Computed values

Q: What does r2SCAN meta-GGA give for an O atom (bonded to 2 In and 1 Ga; 3.86 Å from the defect) at interstitial H (charge -1; as a hydroxyl; nearest metals Ga at 2.3 Å, Ga at 2.6 Å, In at 2.6 Å, Ga at 2.6 Å and In at 2.7 Å) in amorphous InGaO_x (In/Ga = 1/1) (remark: such values missed their lab check; a learned potential made the glass; metals trap two of the electrons, and in HSE06 such forms are almost never as stable as charge +1; includes a lasting rearrangement of the glass)?
A: The quadrupole coupling C_Q of ¹⁷O is 5.27 MHz and the field-gradient asymmetry η is 0.34.

Task: estimate the r2SCAN meta-GGA result for interphase-boundary diffusion of H along the coincidence-matched Mo(110)/Ti(0001) interface (15:14 coincidence cell, rotation angle 0.4°, Ti strained by 1.4% and -0.6%) (remark: this method missed its lab check; an idealized interface; the defect probably lies lower away from the interface; a lower structure of the clean boundary exists).
Answer: segregation energy from its most stable site in bulk Mo (negative if bound) -1.14 eV

Task: estimate the r2SCAN meta-GGA result for Au_i in orthorhombic perovskite lead(II) zirconate in No. 55.
Answer: Bader charge of the Au atom (defect charge +3) 0.96 e, Bader charge of the Au atom (defect charge +1) 0.22 e and Bader charge of the Au atom (defect charge -1) -0.59 e

Task: estimate the r2SCAN ΔSCF on r2SCAN+rVV10 geometries result for a C atom (bonded to 3 F and C) of intact adsorbed CF3COOH on fluorinated monoclinic HfO2(-111) surface (18.3 F/nm²) (adsorption density 0.76 nm⁻²) (remark: not checked against measurements; the surface is metastable, as it has a lower form; a bond of the surface opens).
Answer: core-level C 1s binding-energy shift (relative to C bonded to 3 F and C in gaseous CF3COOH) -0.08 eV, initial-state part of the C 1s shift (relative to C bonded to 3 F and C in gaseous CF3COOH) 0.90 eV and final-state (screening) part of the C 1s shift (relative to C bonded to 3 F and C in gaseous CF3COOH) -0.98 eV

Task: estimate the TASK on r2SCAN+rVV10 geometries result for a shorted capacitor of polar (Pca21) Hf0.5Zr0.5O2 (111) between Rh(111) electrodes (6 cation planes thick, ordered alloy, fcc Rh strained to fit the film, abrupt single-domain model, polarization counted from cubic fluorite, with 1/2 O added for each outermost cation at its top interface, polarized toward the top interface) (remark: not checked against measurements).
Answer: shift of the top interface's electron barrier from the stoichiometric interface's 0.77 eV

Q: What does DD-r2SCAN give for F_Te-V_Cd in cadmium(II) telluride (energetically preferred configuration in each charge state) (remark: not checked against measurements)?
A: The transition level above valence band (+1/-1) is 0.35 eV, the pressure coefficient of the transition level's height above the valence band (+1/-1) is -74 meV/GPa and the pressure coefficient of the transition level's depth below the conduction band (+1/-1) is 157 meV/GPa.

Task: estimate the HSE06 hybrid DFT result for Fe_i in corundum (aluminum(III) oxide) (overall spin moment 2 μB when the defect charge is +2, 3 μB when it is +1, metastable arrangement when it is +2) (remark: a lower electronic state was found; such values missed their lab check).
Answer: emission width at 0 K (electron capture at charge +2) 0.85 eV and emission width at 0 K (hole capture at charge +1) 0.80 eV

Task: estimate the PBEsol on HSE06 geometries result for Y_Sn in rutile tin(IV) oxide in No. 136 (charge +1, spin 1, about C2v symmetry, nucleus: Sn with 6 O at 2.06 to 2.07 Å, 3.7 Å from the atom with the most spin, mean of 2 alike) (remark: not a gapped ground state in this method; the isotropic part lacks core polarization).
Answer: isotropic ¹¹⁹Sn hyperfine coupling a 16.9 MHz and axial ¹¹⁹Sn hyperfine coupling b (A∥ = a + 2b) -0.20 MHz